Calculated properties

C₁₃H₉CuN₃O₃S₂ (P1̄); r²SCAN+rVV10 shifted to the HSE06 gap; long-wavelength refractive index 1.89; ion-clamped dielectric constant 3.57; index of refraction at 589 nm 1.98; birefringence Δn at long wavelengths 0.390; optical anisotropy Δn (589 nm) 0.451; direct absorption edge (α = 1 μm⁻¹) 2.68 eV
zirconium nickel gallium antimonide Zr₂Ni₄GaSb (P3̄m1); r2SCAN; ε_1 at 633 nm 12; imaginary part of the dielectric constant at a wavelength of 633 nm 16
copper platinum chloride Cu₅PtCl₁₂ (C2/m); r²SCAN+U+rVV10; total spin moment (SOC included) 3.00 μB per formula unit
CdSn2S3 (Imm2); HSE06; computed E_g 0.86 eV
Al₂GeSe₄ (Cccm); r2SCAN; computed smallest direct gap 1.78 eV
Ca₅Ge₂Te₂ (Cmce); r²SCAN+rVV10; mean atoms-in-molecules (AIM) charge on Ca 1.38 e; mean atoms-in-molecules (AIM) charge on Ge -1.91 e; mean atoms-in-molecules (AIM) charge on Te -1.54 e
Y4GaPS2 (P2/m); r2SCAN; reflectivity for light of wavelength 450 nm 31 %; reflectivity for light of wavelength 550 nm 33 %; reflectivity for light of wavelength 633 nm 35 %; reflectivity for light of wavelength 650 nm 36 %
Sc-Pt-Sn compound Sc₈PtSn₂ (C2/m); r2SCAN; E_form -0.55 eV per atom
Ir-Cu-Zn compound IrCu₄Zn₄ (I4/mmm); r2SCAN; Drude plasma energy ħΩ_p 5.80 eV; root-mean-square Fermi velocity 6.95 ×10⁵ m/s; ρ_0 × λ 11.1 ×10⁻¹⁶ Ω m²; ħω_p,min 5.10 eV; Drude plasma energy (maximum over directions) 7.00 eV; resistivity scaling figure of merit ρλ for the best axis 8.14 ×10⁻¹⁶ Ω m²
thallium indium tin bromide TlIn₂SnBr₅ (Cmc2₁); r²SCAN+rVV10; Sn–Br nearest-neighbor distance 2.88 Å; In–Br nearest-neighbor distance 3.14 Å; Tl–Br nearest-neighbor distance 3.15 Å
Ti-Pd-Cu compound TiPd₁₄Cu (P4/mmm); r2SCAN; smallest palladium–palladium separation d_min 2.70 Å; Ti–Pd nearest-neighbor distance 2.70 Å; Pd–Cu nearest-neighbor distance 2.71 Å
FrAg2AuS2 (C2/m); r²SCAN+rVV10; Au–S nearest-neighbor distance 2.33 Å; Ag–S nearest-neighbor distance 2.39 Å; Fr–S nearest-neighbor distance 3.66 Å
scandium iron nickel carbide ScFeNi₂C (P4/mmm); r2SCAN; ρλ along the worst axis 15.6 ×10⁻¹⁶ Ω m²
Sc-Pt-In compound Sc₃Pt₄In (Pmma); r2SCAN; interband ε_2 at 3 eV 6.2; interband ε_2 at 5 eV 13
dysprosium rhodium silicide DyRh₅Si₃ (P6₃/m); r2SCAN; avg. Bader vol. (Dy) 15.2 Å^3; avg. Bader vol. (Rh) 17.2 Å^3; avg. Bader vol. (Si) 10.8 Å^3
yttrium selenide Y₃Se₂ (P3̄m1); r²SCAN+rVV10; mean atomic volume 26.2 Å³ per atom